First-principles data

transition-state theory on PBEsol with r2SCAN+rVV10's prefactor predicts that a lone Rh adatom at a square-microfaceted A step on Cu(111) (remark: the same calculation in r2SCAN+rVV10 missed its lab check on barriers; the adatom is metastable, as it's lower once it enters or rearranges the surface) has a hopping rate per path for step descent at 25 °C of 1.5e-07 s⁻¹, a hopping rate per path for step descent at 100 °C of 0.0011 s⁻¹, a hopping rate per path for step descent at 250 °C of 28 s⁻¹ and a hopping rate per path for step descent at 400 °C of 7900 s⁻¹.
transition-state theory on RPBE with PBEsol's prefactor gives a single Rh adatom at an Sn-substituted A-type step of Rh(111), with every second edge atom replaced by Sn (remark: the same calculation in r2SCAN+rVV10 missed its lab check on barriers; the added element's arrangement is assumed) a hopping rate per path for step descent at 25 °C of 0.45 s⁻¹, a hopping rate per path for step descent at 100 °C of 160 s⁻¹, a hopping rate per path for step descent at 250 °C of 140000 s⁻¹ and a hopping rate per path for step descent at 400 °C of 5.6e+06 s⁻¹.
transition-state theory on r2SCAN+rVV10 gives one adsorbed Ir atom at a B-type step (triangular microfacet) of Ir(111) with an alternating Ir–Sn step edge (remark: this method missed its lab check on barriers; the search for paths was incomplete; the adatom is metastable, as it's lower once it enters or rearranges the surface; a saddle lies slightly off the traced path; the added element's arrangement is assumed) a hopping rate per path for step descent at 25 °C of 0.00030 s⁻¹, a hopping rate per path for step descent at 100 °C of 0.43 s⁻¹, a hopping rate per path for step descent at 250 °C of 1700 s⁻¹ and a hopping rate per path for step descent at 400 °C of 170000 s⁻¹.
transition-state theory on PBEsol predicts that a single adsorbed Ru atom at a B step on Ru(0001) with a triangular microfacet and an ordered Ti in every third edge site (remark: the same calculation in r2SCAN+rVV10 missed its lab check on barriers; the adatom is metastable, as it's lower once it enters or rearranges the surface; functionals disagree on its spin; the added element's arrangement is assumed) has a hopping rate per path for step descent at 25 °C of 3.4e-07 s⁻¹, a hopping rate per path for step descent at 100 °C of 0.0021 s⁻¹, a hopping rate per path for step descent at 250 °C of 44 s⁻¹ and a hopping rate per path for step descent at 400 °C of 11000 s⁻¹.
transition-state theory on RPBE with r2SCAN+rVV10's prefactor predicts that a single Ru adatom at a close-packed step on vicinal Mo(110) (remark: the same calculation in r2SCAN+rVV10 missed its lab check on barriers) has a hopping rate per path for step descent at 25 °C of 4.7e-09 s⁻¹, a hopping rate per path for step descent at 100 °C of 6.8e-05 s⁻¹, a hopping rate per path for step descent at 250 °C of 3.8 s⁻¹ and a hopping rate per path for step descent at 400 °C of 1600 s⁻¹.